First-principles data

At the PBEsol ΔSCF on r2SCAN+rVV10 geometries level, an O atom (bonded to C and Si of the surface; accepting an H bond from O) of reacted atomic O (turned into CH3O (with CH3 from the slab, on Si)) on low-cristobalite SiO2 (101) facet carrying trimethylsilyloxy groups at 2.4/nm² and OH at 2.4/nm² (coverage 0.61 per nm²) (remark: its lab check passed, but had no case like this; one of several forms of this termination; other products may be lower) shows an O 1s BE (vs. E_vac of the adsorbate-free surface, one-point calibration to experiment) of 537.43 eV and an EB(O 1s) − EB(substrate O 1s) of 0.21 eV.